Ra2LaNbO6 (C2/m) by DFT-r2SCAN -> ΔHf -3.24 eV/atom
Dy2OS2 (Pnma) by DFT-r2SCAN -> ΔHf -2.97 eV/atom